monoclinic ZrO₂ (No. 14), substitutional Te on the O site (Te_O), charge +2, on the O site with 3 Zr at 2.05 to 2.16 Å, atom: Te with 3 O at 2.17 to 2.64 Å and 7 Zr at 2.63 to 3.62 Å, part of the defect by r2SCAN meta-GGA → net Bader charge on Te in the ground state 0.22 e